DFT results

[HISS+SOC] GaSBr (space group Pmn21, #31), freestanding sheet, 3-layer slab: calculated smallest direct gap = 3.950 eV
[HSE] CaWO4 (calcium tungstate) (space group I41/a, #88), antimony incorporated on the tungsten sublattice, 25% Sb-doped: calculated widest band gap in the vicinity of the Fermi level = 4.681 eV, calculated E_gap (HOMO-LUMO) = 0.096 eV, net spin magnetization integrated over the cell = 1 μ_B, maximum local spin moment = 0.296 μ_B
[PBE0] Cu2CdGeSe2Te2 (space group C2, #5): calculated E_gap (HOMO-LUMO) = 1.370 eV
[r²SCAN+rVV10] Cs2SnBr4I2 (space group I4/mmm, #139): average volume per atom = 38 Å³ per atom
[vdW-DF-C09] α-vanadium pentoxide (space group Pmmn, #59), arsenic incorporated on the oxygen sublattice (2-fold site), on 1 of 20 sublattice sites (remark: doubtful: it includes the strain energy of another functional's geometry): ΔE_sub = 4.0 eV
[r²SCAN+rVV10] PbSn5Se6 (space group C2/m, #12), (010) surface, 12.7 Å thick layer: electron affinity χ = 4.0 eV
[r²SCAN] Ca6SiGeO2 (space group Fm-3m, #225): average volume per atom = 21 Å³ per atom
[mTASK] CrPS3Te (space group C2/m, #12): net magnetization = 0.5 Bohr magnetons per atom